First-principles data

Formula; Space group; Case; Theory; Remark; Result
4H-silicon carbide; P63mc; niobium dopant on a silicon site, 4H polytype, charge 0, spin 1/2, on the quasi-cubic site of Si, about C1 symmetry, nucleus: Nb with 4 C at 2.02 to 2.12 Å, part of the defect and with the most spin; DD-PBE0 on HSE06 geometries; "transition-metal guests' couplings missed their lab check; not fully relaxed; much of the isotropic part may be the PAW potential's error; the PAW potential put a test molecule's isotropic part far off; the orbital term is left out, and may be large"; ⁹³Nb Fermi contact hyperfine coupling a_iso -113 MHz
monoclinic HfO2; P21/c; Nb on Hf's site, charge 0, spin 1/2, about C1 symmetry, nucleus: Nb with 7 O at 2.00 to 2.26 Å, part of the defect and with the most spin; HSE06; "transition-metal guests' couplings missed their lab check; much of the isotropic part may be the PAW potential's error; the PAW potential put a test molecule's isotropic part far off; the orbital term is left out, and may be large"; ⁹³Nb Fermi contact hyperfine coupling a_iso -251 MHz
monoclinic zirconia; -; defect pair of a lanthanum dopant on a zirconium site and a niobium dopant on a zirconium site, charge +1, spin 1/2, about C1 symmetry, nucleus: Nb with 7 O at 1.87 to 2.30 Å, part of the defect, 4.65 Å from the atom with the most spin; HSE06; "transition-metal guests' couplings missed their lab check; a lower, rearranged state exists"; "⁹³Nb Fermi contact hyperfine coupling a_iso -0.32 MHz; anisotropic hyperfine constant b of ⁹³Nb (A∥ = a + 2b) 0.20 MHz"
sapphire (alumina); -; niobium dopant on an aluminum site, charge +1, spin 1/2, about C1 symmetry, nucleus: Nb with 6 O at 1.90 to 2.09 Å, part of the defect and with the most spin; HSE06; "transition-metal guests' couplings missed their lab check; much of the isotropic part may be the PAW potential's error; the PAW potential put a test molecule's isotropic part far off; the orbital term is left out, and may be large"; ⁹³Nb Fermi contact hyperfine coupling a_iso -260 MHz